With r²SCAN, we obtain for yttrium sesquicarbide [I-43d, No. 220] (remark: doubtful: the cells may differ in a second way, such as a distortion that only some of them made, so their differences needn't come from the stated change) a shortest distance from Y to its first shell of neighbours of 2.508 Å.

Calculations on Y4SiO8 [C2/m, No. 12] with r²SCAN yield a shortest distance from Y to its first shell of neighbours of 2.127 Å and a longest distance from Y to its first shell of neighbours of 2.523 Å.

With HSE06, we obtain for YAgSSe [P21, No. 4] a shortest distance from Y to its first shell of neighbours of 2.740 Å and a longest distance from Y to its first shell of neighbours of 2.891 Å.

Calculations on Y4Hf2As5P [Cm] with r²SCAN yield a shortest distance from Y to its first shell of neighbours of 2.837 Å and a longest distance from Y to its first shell of neighbours of 2.891 Å.

Calculations on YHfFe2CGe2 [Cm, No. 8] with r²SCAN yield a shortest distance from Y to its first shell of neighbours of 2.574 Å and a longest distance from Y to its first shell of neighbours of 2.574 Å.

With r²SCAN, we obtain for YZnSn intermetallic [P63/mmc, No. 194] (under biaxial strain of +1% in the (0001) plane, other dimensions fixed) (remark: doubtful: the k-mesh, or the interpolation on it, may be too coarse) a shortest distance from Y to its first shell of neighbours of 3.254 Å and a longest distance from Y to its first shell of neighbours of 3.254 Å.

Calculations on yttrium zinc tin oxide (Y2ZnSnO6) [C2/m, No. 12] with r²SCAN yield a shortest distance from Y to its first shell of neighbours of 2.188 Å and a longest distance from Y to its first shell of neighbours of 2.314 Å.